| crystal | space group | theory | formation energy [eV/atom] |
|---|---|---|---|
| tetragonal Zn2SnPbTe4 | I-4 | GGA-PBEsol | -0.2 |
| monoclinic Sc2Cu2SeSTe2 | C2 | GGA-PBEsol | -0.9 |